DFT results

* RbSbO$_{2}$ (space group No. 15): HSE06 hybrid DFT theoretical band gap 3.2 eV
* LiNbIrIn (space group No. 216): r2SCAN meta-GGA crystallographic density D$_{x}$ 10.65 g cm⁻³, cohesive energy (E$_{coh}$) 4.91 eV/atom